DFT results

compound & symmetry & theory & remark & result \\
\hline
PbCaF$_6$ & R-3, #148 & r²SCAN & doubtful & average volume per atom 16.9 A^3/atom \\
SiGeO4 & Cm & HSE06 & - & highest Γ-point phonon frequency of the simulation cell 1113 1/cm; mixing energy relative to SiO$_2$ and GeO$_2$ in the I-4 structure 8.891 meV atom⁻¹ \\